DFT results

Crystal	System	Method	Work function [eV]
Heusler ScCu$_{2}$Al	(221) face	r2SCAN meta-GGA	3.53